Computed values

Calculations on a surface Mo atom (bonded to H and 10 Mo, and to C of the adsorbate; level with the adsorbate-free surface's top heavy atom) beside reacted SiMe3(NMe2) (split into C4H12NSi (on Mo) and CH3 (on Mo)) on clean Mo(110) surface (adsorbed at an areal density of 0.89/nm²) with r²SCAN+rVV10 (remark: other products may be lower) yield a molybdenum–hydrogen bond length of 2.14 Å, a shortest Mo–Mo bond length of 2.64 Å, a longest Mo–Mo bond length of 3.13 Å and a d(Mo–C_ads) of 2.33 Å.